{"compound": "aqueous cleavage of the Si-F bond of Si(OSiH3)(OH)2-F (a cluster model of fluorinated SiO2) by acid hydrolysis with H3O⁺", "system": "3 further explicit waters, etchant at 1 mol/L, associative path", "method": "r²SCAN-D4/SMD//B3LYP-D4", "remark": "this method missed its lab check; probably too high, as the hydronium must stay beside the bond", "Gibbs energy of the product complex relative to the separated reactants (25 °C) [kJ/mol]": 55.7}